crystal, space group, case, functional, remark, result
ordered In0.5Ga0.5As0.5Sb0.5, "R3m, no. 160", -, PBE, -, E_f -0.21 eV/atom
MoSeTe, -, 2D sheet, r2SCAN+rVV10, doubtful, E_vac − E_VBM 5.76 eV
LuTe, "P6_3/mmc, no. 194", -, PBE, -, electronic density of states near the Fermi level (within about 0.2 eV) 0.785 states/eV per atom; mean Fermi speed 4.063 10⁵ m/s
rhombohedral SbI3, R-3, "Pb substituting for Sb, under -0.5% of biaxial strain in the (0001) plane, 1 in 8", LDA, doubtful: it includes the strain energy of another functional's geometry, ΔE_sub 0.04 eV
Ti2Mo2CN, I-4m2, -, PET-OMat-S (machine-learned potential), without LO-TO splitting, highest Γ-point phonon frequency 725 cm⁻¹
anatase HfO2, -, "neutral vacant Hf site, 30-atom cell", PBEsol, -, net spin magnetic moment per cell 4 Bohr magnetons; maximum local spin moment 0.604 Bohr magnetons
Ta3NbC4, P-6m2, "Cl substituting for C (next to 5 Ta), 1 in 16", r2SCAN, -, electronic density of states near the Fermi level (within about 0.4 eV) 0.364 states/eV per atom
HfCoNiSi2, "I-4m2, no. 119", "Au substituting for Co, 20% Au", PBE, doubtful, net spin magnetic moment per cell 3.236 Bohr magnetons
aragonite-type SrCO3, -, -, PBE+D3, -, calculated VBM–CBM gap 4.46 eV
TiNiGeV, Pmn21, "(100) surface, 6.3 Å film", PET-OMat-S (machine-learned potential), -, surface energy σ 1.69 J/m²
(100) GaAlS3 surface, "C2/m, no. 12", 15.1 Å film, HSE06@PBE, -, calculated VBM–CBM gap 2.00 eV
(11-20) ordered CdSe0.5Te0.5 surface, "R3m, no. 160", 8.9 Å film, PBE+D3, -, calculated VBM–CBM gap 1.42 eV